## cubic OsAl [Pm-3m], Sc in solid solution, chemical potentials bounded by the elemental phases or spontaneous vacancy formation, competing compounds not considered
RPBE on r2SCAN geometries results
remark: the same calculation in r2SCAN missed its lab check; this route is in doubt
equilibrium activation energy of diffusion by Os vacancies, from its most stable site (Os-rich): 4.42 eV
equilibrium activation energy of diffusion by Al vacancies, from its most stable site (Os-rich): 5.59 eV
equilibrium activation energy of diffusion by Os vacancies, from its most stable site (Al-rich): 3.06 eV
equilibrium activation energy of diffusion by Al vacancies, from its most stable site (Al-rich): 7.13 eV